DFT results

(B, F) co-doped rutile TiO2 with 1 B replacing Ti and 1 F replacing O in 16 formula units (lowest-energy configuration in the search, zero-stress geometry, symmetry P1, a ≤ b along the parent rutile axes) was studied in PBEsol on r2SCAN+rVV10 geometries (remark: not checked against measurements; the rutile cell can't hold a distortion that may lower it), where its mean O Born charge Z* parallel to a equals -2.90 e, its avg. O Born effective charge (BEC, bb component) equals -2.89 e, its avg. O Born effective charge (BEC, cc component) equals -3.56 e, its mean F Born charge Z* parallel to a equals -1.81 e, its avg. F Born effective charge (BEC, bb component) equals -1.96 e and its avg. F Born effective charge (BEC, cc component) equals -1.46 e.

a perovskite (BaTiO3)_8 cell with Al occupying 1 and Nb occupying 1 of the Ti positions (zero-stress geometry with Cm symmetry, lowest-energy atomic arrangement found, axes chosen so that a_pc ≤ b_pc ≤ c_pc) was studied in PBEsol on r2SCAN+rVV10 geometries (remark: not checked against measurements), where its mean O Born charge Z* parallel to a equals -3.01 e, its avg. O Born effective charge (BEC, bb component) equals -3.01 e and its avg. O Born effective charge (BEC, cc component) equals -2.94 e.

a perovskite (SrHfO3)_8 cell with La occupying 1 and Li occupying 1 of the Sr positions (configuration: lowest-energy found, stress: none, space group: Pm, axes: pseudocubic (a ≤ b ≤ c)) was studied in PBEsol on r2SCAN+rVV10 geometries (remark: not checked against measurements), where its mean O Born charge Z* parallel to a equals -2.75 e, its avg. O Born effective charge (BEC, bb component) equals -2.71 e and its avg. O Born effective charge (BEC, cc component) equals -2.73 e.

Within PBEsol on r2SCAN+rVV10 geometries, perovskite SrZrO3 with 1 Mg for Zr and 2 La for Sr in 8 formula units (lowest arrangement found, stress-free, space group P1, pseudocubic axes a ≤ b ≤ c) (remark: not checked against measurements) is found to have a mean O Born charge Z* parallel to a of -2.70 e, an avg. O Born effective charge (BEC, bb component) of -2.74 e and an avg. O Born effective charge (BEC, cc component) of -2.74 e.